DFT results

compound  symmetry  system  theory  result
tetragonal zinc cyanamide (ZnCN$_{2}$)  I$\bar{4}$2d, no. 122  self-trapped hole (STH)  DFT (r2SCAN)  trapping energy 0.07 eV; level above valence band 1.15 eV; distortion energy 1.08 eV
monoclinic CaGeSiO$_{5}$  C2/c, no. 15  Fe dopant on a Ge site (Fe$_{\mathrm{Ge}}$)  hybrid DFT (HSE06)  transition level above valence band (+1/0) 0.39 eV; transition level below conduction band (+1/0) 5.33 eV; transition level above valence band (0/-1) 1.73 eV; transition level below conduction band (0/-1) 3.99 eV; transition level above valence band (-1/-2) 4.61 eV; transition level below conduction band (-1/-2) 1.11 eV